Simulation summary

Compound & Symmetry & Case & Method & Result \\
\hline
trigonal Au$_3$Bi$_5$Sb & P31m & - & DFT (PBEsol) & density of states within about 0.4 eV of the Fermi level 0.507 states/eV per atom \\
CsInBr2 & C2/c & (001) surface, 6.7 Å film & DFT (PBEsol) & mean distance to the nearest neighbour 3.063 Å; distance between the film's outermost nuclei 3.710 Å; shortest distance between two atoms 2.900 Å \\